Calculated properties

When Zn at an Ir site in a-Ir45Ta55 (arithmetic mean over sites) is calculated with RPBE on r2SCAN geometries (remark: the same calculation in r2SCAN missed its lab check; a learned potential made the glass; only 2 sites gave a value; sites were chosen for an easy hop of the host's atom), the excess activation energy of vacancy-mediated hopping over Ir's own (hop barrier difference less vacancy binding) is -0.09 eV.